Q: What does rigid-ion Morse (force field) give for lithium metatitanate (Li₂TiO₃) (C2/c, No. 15) ((001)-plane biaxial strain: -0.8%)?
A: The energy relative to the unstrained structure is 0.984 meV per atom and the mean in-plane normal stress in the tension-positive convention is -2.241 GPa.

Task: estimate the LDA result for ordered W₀.₅Mo₀.₅N (P3m1, No. 156) ((0001)-plane biaxial strain: +1.5%) (remark: doubtful).
Answer: energy relative to the unstrained structure 10.28 meV per atom

Q: What does PET-OMat-S (machine-learned potential) give for Mn2 Ni1 Zn1 (P4/mmm, No. 123) (-1% axial strain in the [100] direction)?
A: The energy relative to the unstrained structure is 0.177 meV per atom and the σ (uniaxial, tension positive) is -0.459 GPa.

Q: What does SevenNet-0 (machine-learned potential) give for As2 In8 P3 Sb3 (Pm, No. 6) ((100)-plane biaxial strain: -3%)?
A: The energy relative to the unstrained structure is 11.76 meV per atom and the mean in-plane normal stress in the tension-positive convention is -2.127 GPa.

Q: What does GFN1-xTB (tight binding) give for Ni3 Pd1 Si4 (Pm, No. 6) (+1.2% axial strain in the [001] direction) (remark: doubtful: it relaxed to a cell whose proportions differ from the given one's by over 8%)?
A: The energy relative to the unstrained structure is 0.434 meV per atom and the σ (uniaxial, tension positive) is 0.693 GPa.

Q: What does PBEsol give for GaScAl2O6 (R3) (+2% biaxial strain in the (0001) plane, other dimensions held)?
A: The energy relative to the unstrained structure is 12.30 meV per atom and the mean in-plane normal stress in the tension-positive convention is 10.45 GPa.

Q: What does MACE-MPA-0 (machine-learned potential) give for O6 Pb2 Sb1 Sc1 (P4/mmm, No. 123) ((100)-plane biaxial strain: +3.6%)?
A: The energy relative to the unstrained structure is 27.02 meV per atom and the mean in-plane normal stress in the tension-positive convention is 8.200 GPa.

Q: What does EAM (force field) give for Fe2 Ni2 Pd1 Pt1 (P2/m, No. 10) (+2.25% shear deformation between [001] and [010])?
A: The energy relative to the unstrained structure is 0.833 meV per atom and the shear stress is 0.961 GPa.

Task: estimate the SevenNet-l3i5 (machine-learned potential) result for YGe2NbO8 (I-4) (+2% uniaxial strain along [100], other dimensions held).
Answer: energy relative to the unstrained structure 4.529 meV per atom and σ (uniaxial, tension positive) 6.528 GPa

Task: estimate the r2SCAN result for K4ZnP2 (R-3m) (+4.5% shear strain between [0001] and [1-100]).
Answer: energy relative to the unstrained structure 1.115 meV per atom and shear stress 0.236 GPa

Q: What does MACE-MPA-0+D3(BJ) (machine-learned potential) give for Hf1 Pt1 S4 (P2/m, No. 10) ((001)-plane biaxial strain: +1.6%)?
A: The energy relative to the unstrained structure is 3.614 meV per atom and the mean in-plane normal stress in the tension-positive convention is 1.783 GPa.

Q: What does PBEsol give for L12 Pd3Sn (Pm-3m) (+1% uniaxial strain along [111], other dimensions held)?
A: The energy relative to the unstrained structure is 1.258 meV per atom and the σ (uniaxial, tension positive) is 2.780 GPa.